Simulation summary

amorphous InGaZnO4 (cooled at 270 K/ps), O atom (bonded to 2 In and 2 Zn at 1.98 to 2.26 Å), defect-free, quenched sample 2; HSE06 on r²SCAN geometries (remark: such values missed their lab check; a learned potential made the glass); ¹⁷O quadrupolar coupling constant C_Q 3.61 MHz